Task: estimate the r²SCAN result for EuPd3S4 (Pm-3n).
Answer: electrons per atom (filled shells, Eu 5d) 1.7, electrons per atom (filled shells, Eu 4f) 6.7, band centre from the Fermi level (filled shells, Eu 4f) -0.70 eV, electrons per atom (filled shells, Pd 4d) 8.9, band centre from the Fermi level (filled shells, Pd 4d) -3.20 eV and electrons per atom (filled shells, S 3p) 4.5

Task: estimate the r²SCAN result for NaAc(CN2)2 (I422).
Answer: electrons per atom (filled shells, N 2p) 3.8 and band centre from the valence band top (filled shells, N 2p) -2.85 eV

Q: What does r²SCAN+rVV10 give for Ta3TeI4Br3 (P3m1)?
A: The electrons per atom (filled shells, Ta 5d) is 4.0, the band centre from the valence band top (filled shells, Ta 5d) is -2.37 eV, the electrons per atom (filled shells, Te 5s) is 1.8, the band centre from the valence band top (filled shells, Te 5s) is -10.91 eV, the electrons per atom (filled shells, Te 5p) is 4.1 and the band centre from the valence band top (filled shells, Te 5p) is -2.56 eV.

Task: estimate the r²SCAN result for Ag4AuGa3 (I4/mmm).
Answer: electrons per atom (filled shells, Ag 4d) 9.8, band centre from the Fermi level (filled shells, Ag 4d) -5.21 eV, electrons per atom (filled shells, Au 5d) 9.7, band centre from the Fermi level (filled shells, Au 5d) -4.77 eV, electrons per atom (filled shells, Ga 4s) 1.3 and band centre from the Fermi level (filled shells, Ga 4s) -6.28 eV

Q: What does r²SCAN give for Ca2Pd3AuSb4 (P-4m2)?
A: The electrons per atom (filled shells, Sb 5p) is 3.7 and the band centre from the Fermi level (filled shells, Sb 5p) is -3.50 eV.

Task: estimate the r²SCAN result for Cu3InS4 (I-42m).
Answer: electrons per atom (filled shells, Cu 3d) 9.6, band centre from the Fermi level (filled shells, Cu 3d) -2.37 eV, electrons per atom (filled shells, In 5s) 1.0, band centre from the Fermi level (filled shells, In 5s) -6.77 eV, electrons per atom (filled shells, In 5p) 1.6 and electrons per atom (filled shells, S 3p) 4.8

Task: estimate the r²SCAN result for Y3Ru2Sn (P4/mmm).
Answer: electrons per atom (filled shells, Sn 5p) 2.8 and band centre from the Fermi level (filled shells, Sn 5p) -2.61 eV

Task: estimate the r²SCAN+U+rVV10 result for Mn3Ge5Br16 (Cm).
Answer: electrons per atom (filled shells, Mn 3d) 5.2, band centre from the valence band top (filled shells, Mn 3d) -3.64 eV, electrons per atom (filled shells, Ge 4s) 2.0, band centre from the valence band top (filled shells, Ge 4s) -6.14 eV, electrons per atom (filled shells, Ge 4p) 1.7 and electrons per atom (filled shells, Br 4p) 5.4

Task: estimate the r²SCAN+rVV10 result for Sr4SbAsO (I4mm).
Answer: electrons per atom (filled shells, As 4p) 5.0, band centre from the valence band top (filled shells, As 4p) -1.00 eV, electrons per atom (filled shells, O 2p) 5.4 and band centre from the valence band top (filled shells, O 2p) -3.07 eV

Task: estimate the r²SCAN+rVV10 result for C11H16BrClNOPt (P-1).
Answer: electrons per atom (filled shells, Cl 3p) 5.6 and band centre from the valence band top (filled shells, Cl 3p) -1.84 eV

Task: estimate the r²SCAN result for VSb (Pnma).
Answer: electrons per atom (filled shells, V 3d) 3.9, band centre from the valence band top (filled shells, V 3d) -1.36 eV, electrons per atom (filled shells, Sb 5s) 1.6, band centre from the valence band top (filled shells, Sb 5s) -9.50 eV, electrons per atom (filled shells, Sb 5p) 3.7 and band centre from the valence band top (filled shells, Sb 5p) -2.89 eV

Task: estimate the r²SCAN result for BaPd4B (P6/mmm).
Answer: electrons per atom (filled shells, Ba 5p) 5.9, band centre from the Fermi level (filled shells, Ba 5p) -13.21 eV, electrons per atom (filled shells, Pd 4d) 9.3, band centre from the Fermi level (filled shells, Pd 4d) -2.82 eV, electrons per atom (filled shells, B 2p) 2.4 and band centre from the Fermi level (filled shells, B 2p) -4.25 eV

Q: What does r²SCAN+rVV10 give for C16H23N3O5 (P1)?
A: The electrons per atom (filled shells, C 2p) is 2.7, the band centre from the valence band top (filled shells, C 2p) is -5.40 eV, the electrons per atom (filled shells, H 1s) is 0.6, the band centre from the valence band top (filled shells, H 1s) is -5.75 eV, the electrons per atom (filled shells, O 2p) is 4.5 and the band centre from the valence band top (filled shells, O 2p) is -4.13 eV.

Task: estimate the r²SCAN result for K3Am(PO4)2 (P21/m).
Answer: electrons per atom (filled shells, K 3p) 6.0, band centre from the valence band top (filled shells, K 3p) -13.11 eV, electrons per atom (filled shells, Am 6d) 1.1, band centre from the valence band top (filled shells, Am 6d) -4.97 eV, electrons per atom (filled shells, Am 5f) 6.2 and band centre from the valence band top (filled shells, Am 5f) -0.69 eV

Task: estimate the r²SCAN result for ScZrPd4Ga2 (P-6m2).
Answer: electrons per atom (filled shells, Ga 4s) 1.2, band centre from the Fermi level (filled shells, Ga 4s) -6.80 eV, electrons per atom (filled shells, Ga 4p) 2.3 and band centre from the Fermi level (filled shells, Ga 4p) -3.05 eV

Task: estimate the r²SCAN result for Co2Ru2Ir5 (P-1).
Answer: electrons per atom (filled shells, Co 3d) 7.7, band centre from the Fermi level (filled shells, Co 3d) -2.54 eV, electrons per atom (filled shells, Ru 4d) 7.2, band centre from the Fermi level (filled shells, Ru 4d) -3.27 eV, electrons per atom (filled shells, Ir 5d) 7.8 and band centre from the Fermi level (filled shells, Ir 5d) -3.90 eV

Q: What does r²SCAN+rVV10 give for Rb3SbAt (C2/m)?
A: The electrons per atom (filled shells, At 6p) is 5.7 and the band centre from the valence band top (filled shells, At 6p) is -3.82 eV.

Q: What does r²SCAN give for V2CoRhGe2 (Pm)?
A: The electrons per atom (filled shells, V 3d) is 3.8, the band centre from the valence band top (filled shells, V 3d) is -1.63 eV, the electrons per atom (filled shells, Co 3d) is 7.9, the band centre from the valence band top (filled shells, Co 3d) is -1.99 eV, the electrons per atom (filled shells, Rh 4d) is 8.3 and the band centre from the valence band top (filled shells, Rh 4d) is -3.28 eV.

Q: What does r²SCAN+rVV10 give for AgCd2InSe4 (I-42m)?
A: The electrons per atom (filled shells, In 5p) is 1.6, the electrons per atom (filled shells, Se 4p) is 4.9 and the band centre from the valence band top (filled shells, Se 4p) is -2.47 eV.

Task: estimate the r²SCAN+rVV10 result for Pb3I4Br2 (R-3m).
Answer: electrons per atom (filled shells, Pb 6s) 2.0, band centre from the valence band top (filled shells, Pb 6s) -6.83 eV, electrons per atom (filled shells, Pb 6p) 1.5, electrons per atom (filled shells, I 5p) 5.3, band centre from the valence band top (filled shells, I 5p) -1.45 eV and electrons per atom (filled shells, Br 4p) 5.4

Q: What does r²SCAN+rVV10 give for NaReO2F4 (P-421m)?
A: The electrons per atom (filled shells, Re 5d) is 3.7, the band centre from the valence band top (filled shells, Re 5d) is -4.44 eV, the electrons per atom (filled shells, O 2p) is 4.4, the band centre from the valence band top (filled shells, O 2p) is -1.74 eV, the electrons per atom (filled shells, F 2p) is 5.6 and the band centre from the valence band top (filled shells, F 2p) is -2.40 eV.

Q: What does r²SCAN+rVV10 give for C14H10N2O2 (P-1)?
A: The electrons per atom (filled shells, N 2p) is 3.2 and the band centre from the valence band top (filled shells, N 2p) is -5.12 eV.

Q: What does r²SCAN give for Sc2Co3Ru (R-3m)?
A: The electrons per atom (filled shells, Sc 3d) is 1.9, the band centre from the Fermi level (filled shells, Sc 3d) is -2.13 eV, the electrons per atom (filled shells, Co 3d) is 7.8, the band centre from the Fermi level (filled shells, Co 3d) is -2.52 eV, the electrons per atom (filled shells, Ru 4d) is 7.5 and the band centre from the Fermi level (filled shells, Ru 4d) is -2.78 eV.

Q: What does r²SCAN+rVV10 give for C16H16N2O4S (P21)?
A: The electrons per atom (filled shells, N 2p) is 2.8, the band centre from the valence band top (filled shells, N 2p) is -6.41 eV, the electrons per atom (filled shells, S 3p) is 2.7 and the band centre from the valence band top (filled shells, S 3p) is -4.70 eV.

Task: estimate the r²SCAN result for ScPtSn (P-62m).
Answer: electrons per atom (filled shells, Sn 5p) 3.0 and band centre from the Fermi level (filled shells, Sn 5p) -3.64 eV

Q: What does r²SCAN+U give for AgCoPtO4 (Imma)?
A: The electrons per atom (filled shells, O 2p) is 4.9 and the band centre from the valence band top (filled shells, O 2p) is -4.51 eV.

Q: What does r²SCAN give for K2PuHfS4 (P2/m)?
A: The electrons per atom (filled shells, K 3p) is 6.0, the band centre from the Fermi level (filled shells, K 3p) is -15.54 eV, the electrons per atom (filled shells, Pu 6d) is 2.0, the electrons per atom (filled shells, Pu 5f) is 5.5, the band centre from the Fermi level (filled shells, Pu 5f) is -0.87 eV and the electrons per atom (filled shells, Hf 5d) is 2.6.

Q: What does r²SCAN give for MgIrPtB (Amm2)?
A: The electrons per atom (filled shells, Ir 5d) is 8.0, the band centre from the Fermi level (filled shells, Ir 5d) is -3.70 eV, the electrons per atom (filled shells, Pt 5d) is 9.0, the band centre from the Fermi level (filled shells, Pt 5d) is -3.54 eV, the electrons per atom (filled shells, B 2p) is 2.5 and the band centre from the Fermi level (filled shells, B 2p) is -5.18 eV.

Task: estimate the r²SCAN result for CaYGa2Al2 (P-3m1).
Answer: electrons per atom (filled shells, Al 3p) 2.4 and band centre from the Fermi level (filled shells, Al 3p) -2.59 eV

Task: estimate the r²SCAN result for YRuGe2 (Immm).
Answer: electrons per atom (filled shells, Ge 4p) 2.7 and band centre from the Fermi level (filled shells, Ge 4p) -2.97 eV

Q: What does r²SCAN give for ordered TiSb0.25As0.5P0.25 (P-3m1)?
A: The electrons per atom (filled shells, Ti 3d) is 2.9, the band centre from the Fermi level (filled shells, Ti 3d) is -2.35 eV, the electrons per atom (filled shells, Sb 5s) is 1.6, the band centre from the Fermi level (filled shells, Sb 5s) is -10.16 eV, the electrons per atom (filled shells, Sb 5p) is 3.8 and the band centre from the Fermi level (filled shells, Sb 5p) is -3.45 eV.

Task: estimate the r²SCAN result for BiCm3Sn4O14 (R-3m).
Answer: electrons per atom (filled shells, O 2p) 5.0 and band centre from the valence band top (filled shells, O 2p) -3.01 eV